Computed values

monoclinic Tl4Ti3S14 [C2/c, #15]
functional: DD-RSH-CAM with spin-orbit coupling
theoretical energy by which the lowest direct gap exceeds the band gap with the DD-RSH-CAM functional: 0.05 eV

HgGeSiO5 [C2/c]
functional: DD-RSH-CAM with spin-orbit coupling
theoretical energy by which the lowest direct gap exceeds the band gap with the DD-RSH-CAM functional: 0.20 eV

monoclinic BaAgScSeS2 [P2_1/m, #11]
functional: DD-RSH-CAM with spin-orbit coupling
theoretical energy by which the lowest direct gap exceeds the band gap with the DD-RSH-CAM functional: 0.07 eV

hexagonal Be3B2N4 [P6_3mc, #186]
functional: DD-RSH-CAM
theoretical energy by which the lowest direct gap exceeds the band gap with the DD-RSH-CAM functional: 1.75 eV

tetragonal Sr2Ag2SeSF2 [P4mm, #99]
functional: DD-RSH-CAM with spin-orbit coupling
theoretical energy by which the lowest direct gap exceeds the band gap with the DD-RSH-CAM functional: 0.00 eV

ScInAl2O6 [P-3m1]
functional: DD-RSH-CAM with spin-orbit coupling
theoretical energy by which the lowest direct gap exceeds the band gap with the DD-RSH-CAM functional: 0.02 eV

monoclinic B5C6N5 [Cc, #9]
functional: DD-RSH-CAM
theoretical energy by which the lowest direct gap exceeds the band gap with the DD-RSH-CAM functional: 0.00 eV

trigonal CaMg2Se3 [P-3m1, #164]
functional: DD-RSH-CAM with spin-orbit coupling
theoretical energy by which the lowest direct gap exceeds the band gap with the DD-RSH-CAM functional: 0.30 eV

monoclinic LiGe6(BF4)N6F6 [P2_1, #4]
functional: DD-RSH-CAM with spin-orbit coupling
theoretical energy by which the lowest direct gap exceeds the band gap with the DD-RSH-CAM functional: 0.01 eV

chalcopyrite MgSiSb2
functional: DD-RSH-CAM with spin-orbit coupling
theoretical energy by which the lowest direct gap exceeds the band gap with the DD-RSH-CAM functional: 0.03 eV

ZrTaIr2SnSb [P-4m2]
functional: DD-RSH-CAM with spin-orbit coupling
theoretical energy by which the lowest direct gap exceeds the band gap with the DD-RSH-CAM functional: 0.46 eV

orthorhombic La3Bi5O8I4Br4 [Cmm2, #35]
functional: DD-RSH-CAM with spin-orbit coupling
theoretical energy by which the lowest direct gap exceeds the band gap with the DD-RSH-CAM functional: 0.02 eV

Zn15SiSe6S10 [R3m]
functional: DD-RSH-CAM with spin-orbit coupling
theoretical energy by which the lowest direct gap exceeds the band gap with the DD-RSH-CAM functional: 0.29 eV

monoclinic Cd2SbBr2 [P2_1/c, #14]
functional: DD-RSH-CAM with spin-orbit coupling
theoretical energy by which the lowest direct gap exceeds the band gap with the DD-RSH-CAM functional: 0.07 eV

kyawthuite (BiSbO4) [C2/c, #15]
functional: DD-RSH-CAM with spin-orbit coupling
theoretical energy by which the lowest direct gap exceeds the band gap with the DD-RSH-CAM functional: 0.25 eV

rhombohedral NaBe2AlO4 [R-3m, #166]
functional: DD-RSH-CAM
theoretical energy by which the lowest direct gap exceeds the band gap with the DD-RSH-CAM functional: 0.00 eV

monoclinic K3NbTeS3 [Pm, #6]
functional: DD-RSH-CAM with spin-orbit coupling
theoretical energy by which the lowest direct gap exceeds the band gap with the DD-RSH-CAM functional: 0.00 eV

orthorhombic Li2HgSiO4 [Pmn2_1, #31]
functional: DD-RSH-CAM with spin-orbit coupling
theoretical energy by which the lowest direct gap exceeds the band gap with the DD-RSH-CAM functional: 0.59 eV

trigonal MoTeSe [P-3m1, #164]
functional: DD-RSH-CAM with spin-orbit coupling
theoretical energy by which the lowest direct gap exceeds the band gap with the DD-RSH-CAM functional: 0.57 eV

monoclinic GeSiB5 [P2_1/c, #14]
functional: DD-RSH-CAM with spin-orbit coupling
theoretical energy by which the lowest direct gap exceeds the band gap with the DD-RSH-CAM functional: 0.16 eV

elpasolite Cs2NaBiCl6
functional: DD-RSH-CAM with spin-orbit coupling
theoretical energy by which the lowest direct gap exceeds the band gap with the DD-RSH-CAM functional: 0.34 eV

monoclinic Sm2MgSiO6 [P2_1/c, #14]
functional: DD-RSH-CAM
remark: 4f levels left out
theoretical energy by which the lowest direct gap exceeds the band gap with the DD-RSH-CAM functional: 0.13 eV

tetragonal Sr3SiO5 [I4/mcm, #140]
functional: DD-RSH-CAM with spin-orbit coupling
theoretical energy by which the lowest direct gap exceeds the band gap with the DD-RSH-CAM functional: 0.02 eV

TlIn2F7 [C2/m]
functional: DD-RSH-CAM with spin-orbit coupling
theoretical energy by which the lowest direct gap exceeds the band gap with the DD-RSH-CAM functional: 0.05 eV

tetragonal ZnBeS2 [I-42d, #122]
functional: DD-RSH-CAM with spin-orbit coupling
theoretical energy by which the lowest direct gap exceeds the band gap with the DD-RSH-CAM functional: 0.00 eV

orthorhombic LiSr4BiTe3 [Pbcm, #57]
functional: DD-RSH-CAM with spin-orbit coupling
theoretical energy by which the lowest direct gap exceeds the band gap with the DD-RSH-CAM functional: 0.00 eV

orthorhombic NaTlTa2O7 [Imma, #74]
functional: DD-RSH-CAM with spin-orbit coupling
theoretical energy by which the lowest direct gap exceeds the band gap with the DD-RSH-CAM functional: 0.27 eV

triclinic Si2As2H7 [P-1, #2]
functional: DD-RSH-CAM with spin-orbit coupling
theoretical energy by which the lowest direct gap exceeds the band gap with the DD-RSH-CAM functional: 0.05 eV

monoclinic Sn3O4F4 [P2/c, #13]
functional: DD-RSH-CAM with spin-orbit coupling
theoretical energy by which the lowest direct gap exceeds the band gap with the DD-RSH-CAM functional: 0.00 eV

MgAl2Ta2WN6 [Cmcm]
functional: DD-RSH-CAM with spin-orbit coupling
theoretical energy by which the lowest direct gap exceeds the band gap with the DD-RSH-CAM functional: 0.67 eV

monoclinic Ag4HgGe2S7 [Cc, #9]
functional: DD-RSH-CAM with spin-orbit coupling
theoretical energy by which the lowest direct gap exceeds the band gap with the DD-RSH-CAM functional: 0.07 eV

triclinic Cu2InAlSe3S [P1, #1]
functional: DD-RSH-CAM with spin-orbit coupling
theoretical energy by which the lowest direct gap exceeds the band gap with the DD-RSH-CAM functional: 0.00 eV